Simulation summary

1. B<sub>2</sub>NP (space group P-6m2, hexagonal): rev-vdW-DF2 atomic volume 12.4 Å3/atom
2. ZnSb<sub>2</sub> (space group Pa-3, cubic): PBE atomic volume 25.5 Å3/atom